Computed values

OH-covered SiO₂ (0001) surface (α-quartz model) with 9.7 silanediol-type hydroxyls per nm², counted as OH, etch step (*O)SiF3 + HF(g) → *OH + SiF4(g) (HF breaking the last Si-O back bond, with a neighbouring group of the surface as the proton's relay; once the site has reacted with 1 HF), surface area of 1.44 nm² per cell; ωB97M-V//r2SCAN+rVV10 with a CCSD(T) cluster correction (remark: r2SCAN+rVV10 missed its lab check on barriers; a higher saddle may lie on the way); intrinsic activation energy (relative to the adsorbed reactant) 1.15 eV; ΔETS (relative to the separated reactants) 0.67 eV; barrier for the reverse step, starting from the adsorbed products 1.29 eV
otherwise chlorine-covered, 2×1-reconstructed (001) surface of silicon, reaction SiH3Cl(g) → SiH2Cl* + H* (dissociative adsorption) at the two atoms of one dimer (bare Si and bare Si), in-plane supercell area of 2.36 nm²; r2SCAN+rVV10 (remark: this method missed its lab check on barriers); Ea (from the adsorbed state) 0.14 eV; ΔETS (vs. separated reactants) -0.52 eV; ΔE‡_rev 1.95 eV